Crystal	Space group	System	Theory	Result	lab value
InTl4Br5	I4/m, tetragonal	-	r²SCAN	calculated smallest direct gap 2.091 eV	-
InAgPd2Sc4	R-3m, rhombohedral	(10-10) surface plane, t_film = 5.5 Å	HSE	work function 3.45 eV	-
Ca3N2	C2/m, monoclinic	-	r²SCAN	formation energy -0.91 eV per atom	Ca3N2 (Ia-3): formation enthalpy -105 kcal/mol (298 K)
AgBr3	R-3m, rhombohedral	(11-20) surface plane, t_film = 4.2 Å	GGA-PBEsol	surface energy 0.06 J/m²	-
Cu3YP2	P-3m1, trigonal	(11-20) surface plane, t_film = 3.9 Å	LDA	calculated band gap 0.29 eV	-
ZnRu15Si16	Fm-3m	-	r²SCAN	lattice constant a 11.68 Å	-
ordered Sn0.25Ge0.5Si0.25O2	P2/m, monoclinic	-	HSE	calculated widest gap near the Fermi level 3.901 eV; calculated gap between filled and empty levels 3.901 eV	-
Al3Cu6Eu2Ba	C2/m, monoclinic	-	GGA-PBEsol	formation energy -0.22 eV per atom	-
ordered Ba0.25Sr0.5Ca0.25Se	P2/m, monoclinic	neutral Se-site vacancy (next to 2 Ba, 1 Ca and 3 Sr), 32-atom supercell, referenced to the pure elements	PET-OMat-S (machine-learned potential)	formation energy 4.33 eV	-
NbP2	C2/m	-	GGA-PBEsol	formation energy -0.80 eV per atom	-
WReS4	P-1	sheet, 1 layer	HSE06+D3(BJ)	ionization potential 6.15 eV	-
AlIn2Sb3	Cm, monoclinic	Mg at the In position, on 1 of 10 sublattice sites	r²SCAN	lattice constant a 7.834 Å; lattice constant b 13.63 Å; lattice constant c 4.515 Å; mean distance from the doped site to its 4 nearest neighbours 2.792 Å; change in volume per atom -0.380 %	-
GaTa2Hf3C2	Cm, monoclinic	-	GGA-PBEsol	lattice constant a 5.469 Å; lattice constant b 3.158 Å; lattice constant c 14.53 Å; density 13.12 g/cm³; mean distance to the nearest neighbour 2.394 Å; mean distance from Ga to its 12 nearest neighbours 3.005 Å	-
Al6Ta	-	(101) surface slab, ≈8-Å-thick layer, film plane {771} in the underlying cubic frame, outermost Al exchanged for In	HSE	work function 4.25 eV	-
Mo6WNb3	P21/m, monoclinic	(100) surface plane, t_film = 15.0 Å	GGA-PBEsol	density of states within about 0.2 eV of the Fermi level 0.714 states/eV per atom	-
ZrLaN2	R-3m, rhombohedral	C at the N position, on 1 of 14 sublattice sites	LDA	density of states within about 0.4 eV of the Fermi level 0.275 states/eV per atom	-